Simulation summary

crystal	symmetry	system	theory	result
Hf2CoNi6	-	(001) film, about 12 Å thick (on the ordered crystal's own axes)	TM	density of states within about 0.2 eV of the Fermi level 1.010 states/eV per atom; spin polarisation near the Fermi level -25.96 %; largest spin moment on one atom 0.916 μB
Mg2Sc2MnS6	-	(110) film, around 10 Å in thickness, indices relative to the ordered structure's axes, outermost S exchanged for Te	HSE06	largest spin moment on one atom 4.445 μB
tetragonal Hf4ZrCo5(110)	P4/mmm	6.6 Å thin film	HSE06	computed band gap 0.00 eV
tetragonal LaYRh4Si4	P4/mmm	Rh_La[0] defect, vs. pure elements, 40 atoms/cell	PET-OMat-S (machine-learned potential)	formation energy 2.72 eV